DFT results

Crystal & Space group & Method & Volume [Å³/atom] \\
\hline
TiSi2O6 & C2 & rigid-ion Morse (force field) & 14.4 \\